First-principles data

double perovskite Ba2DyNbO6 / r2SCANh / formation energy -3.42 eV/atom
Mo2MnBe3 (P63/mmc) / DFT (r2SCAN) / formation energy -0.16 eV/atom
MnNi4Th (P6_3mc) / DFT (r2SCAN) / formation energy -0.29 eV/atom
AlIrMnNi (F-43m) / DFT (r2SCAN) / formation energy -0.65 eV/atom
F6PaTl (P6_3/mmc) / DFT (r2SCAN) / formation energy -3.52 eV/atom
Br2ClI3 (Cmcm) / r2SCAN+rVV10 / formation energy -0.12 eV/atom
AsBiPdRb2 (Ama2) / DFT (r2SCAN) / formation energy -0.54 eV/atom
B3Ta (R-3m) / DFT (r2SCAN) / formation energy -0.46 eV/atom
PbFCl-type ClFSr / DFT (r2SCAN) / formation energy -3.61 eV/atom
GeIrS (P21) / DFT (r2SCAN) / formation energy -0.55 eV/atom
Nb2NiO6 (P4_2/mnm) / DFT (r2SCAN) / formation energy -2.52 eV/atom
Cu3MoO6 (P-1) / DFT (r2SCAN) / formation energy -1.24 eV/atom